Computed values

Q: What does r²SCAN give for interstitial He in Nb6AsS7 (space group P-6)?
A: The binding energy of one added He atom is -0.02 eV, the volume that one added He atom takes up is 0.4 Å³ and the change of the cell's net moment with one He atom added is 0.00 μB.

Task: estimate the r²SCAN result for B₃S₄F (space group No. 152).
Answer: density 1.35 g/cm³, energy above competing phases 24 meV/atom and cohesive energy 4.80 eV/atom

Q: What does r²SCAN give for molybdenum nickel zinc nitride (Mo₆NiZn₃N₂) (space group No. 1)?
A: The volume is 12.8 Å³ per atom.

Task: estimate the optB86b-vdW result for GaAlTe2 (space group P-6m2).
Answer: formation energy -0.34 eV per atom

Task: estimate the r²SCAN result for LaTa5O14 (space group Pmma).
Answer: shear modulus 86 GPa and Young's modulus 229 GPa

Q: What does r²SCAN give for intermetallic Pa₂CuAu₃ (space group No. 44)?
A: The density is 15.40 g/cm³, the energy above competing phases is 4 meV/atom, the cohesive energy is 4.96 eV/atom and the states at Fermi level is 0.37 per eV per atom.

Q: What does r²SCAN+rVV10 give for a (100)-oriented surface of LiBiO₂(OH)₂ (space group No. 15)?
A: The surface energy is 0.39 J/m².

Q: What does r²SCAN+rVV10 give for HfGe₈Si₃Se₂₄ (space group No. 1)?
A: The volume is 27.0 Å³ per atom.